Calculated properties

compound, space group, system, method, V/N [Å3/atom]
CoLaP, No. 109, -0.8% biaxial strain in the (001) plane, GGA-PBEsol, 18.0
AlCoGe, No. 129, -, r²SCAN+rVV10, 14.0